With PBEsol, we obtain for Heusler ScNi2Ga a phonon-limited resistivity at 300 K of 19 μΩ cm.
With PBEsol, we obtain for CaPdBN (space group No. 129) a phonon-limited resistivity at 300 K of 58 μΩ cm.
Calculations on SrAu2Si2 (strontium gold silicide) (space group No. 139) with r2SCAN yield a phonon-limited resistivity at 300 K of 17 μΩ cm.
Calculations on CaZr2N3 (space group Immm) with PBEsol yield a phonon-limited resistivity at 300 K of 23 μΩ cm.
With PBEsol, we obtain for Ta2WOs (space group P4/mmm) a phonon-limited resistivity at 300 K of 10 μΩ cm.
Calculations on ScIrGe (scandium iridium germanide) (space group No. 62) with PBEsol yield a phonon-limited resistivity at 300 K of 87 μΩ cm.
With r2SCAN, we obtain for YbNiAl4 (space group Cmcm) a phonon-limited resistivity at 300 K of 11 μΩ cm.
With r2SCAN, we obtain for LiTi3Al4 intermetallic (space group No. 123) a phonon-limited resistivity at 300 K of 22 μΩ cm.
With PBEsol, we obtain for Y2Zn3Sn intermetallic (space group No. 156) a phonon-limited resistivity at 300 K of 24 μΩ cm.
Calculations on BaCo2Ga6Al3 intermetallic (space group No. 191) with PBEsol yield a phonon-limited resistivity at 300 K of 18 μΩ cm.
Calculations on half-Heusler MgPtSb (space group F-43m) with r2SCAN yield a phonon-limited resistivity at 300 K of 12 μΩ cm.
Calculations on Th3OsIr2Sn3 (space group P-62m) with PBEsol yield a phonon-limited resistivity at 300 K of 55 μΩ cm.
Calculations on Ca2YbTl2H2 (calcium ytterbium thallium hydride) (space group No. 139) with PBEsol yield a phonon-limited resistivity at 300 K of 20 μΩ cm.
With PBEsol, we obtain for LiLaSnSi (lithium lanthanum tin silicide) (space group No. 63) a phonon-limited resistivity at 300 K of 25 μΩ cm.
Calculations on LiNi2Si (space group Fm-3m) with PBEsol yield a phonon-limited resistivity at 300 K of 6 μΩ cm.
Calculations on V2CAs MAX phase with PBEsol yield a phonon-limited resistivity at 300 K of 28 μΩ cm. Experiment gives it a resistivity of 130 μΩ cm (300 K).
With r2SCAN, we obtain for Ti2NbB4 (titanium niobium boride) (space group No. 25) a phonon-limited resistivity at 300 K of 11 μΩ cm.
With PBEsol, we obtain for CuSe (space group F-43m) a phonon-limited resistivity at 300 K of 19 μΩ cm.
Calculations on Pt2Zn intermetallic (space group No. 139) with PBEsol yield a phonon-limited resistivity at 300 K of 4 μΩ cm.
With r2SCAN, we obtain for KBa4Zn2Al3Sb (space group No. 187) a phonon-limited resistivity at 300 K of 38 μΩ cm.
Calculations on LiPd2H (space group I4/mmm) with PBEsol yield a phonon-limited resistivity at 300 K of 4 μΩ cm.
With r2SCAN, we obtain for La2Ni2I (lanthanum nickel iodide) (space group No. 11) a phonon-limited resistivity at 300 K of 149 μΩ cm.
With PBEsol, we obtain for La2CF (space group No. 166) a phonon-limited resistivity at 300 K of 27 μΩ cm.
With PBEsol, we obtain for CsRh2P2 (cesium rhodium phosphide) (space group No. 139) a phonon-limited resistivity at 300 K of 19 μΩ cm.
With r2SCAN, we obtain for Pt4Zn2Si (space group P4/mmm) a phonon-limited resistivity at 300 K of 6 μΩ cm.
With r2SCAN, we obtain for Y2SnTe (yttrium tin telluride) (space group No. 123) a phonon-limited resistivity at 300 K of 25 μΩ cm.
Calculations on LiIrZnAl (space group F-43m) with r2SCAN yield a phonon-limited resistivity at 300 K of 7 μΩ cm.
With PBEsol, we obtain for ZrBeSi (zirconium beryllium silicide) (space group No. 109) a phonon-limited resistivity at 300 K of 13 μΩ cm.
With r2SCAN, we obtain for Ti2H (titanium hydride) (space group No. 224) a phonon-limited resistivity at 300 K of 40 μΩ cm.
Calculations on YSbTe (space group P4/nmm) with PBEsol yield a phonon-limited resistivity at 300 K of 26 μΩ cm.
With r2SCAN, we obtain for BaPtAs (barium platinum arsenide) (space group No. 194) a phonon-limited resistivity at 300 K of 74 μΩ cm.
With PBEsol, we obtain for MgZr2N3 (magnesium zirconium nitride) (space group No. 139) a phonon-limited resistivity at 300 K of 18 μΩ cm.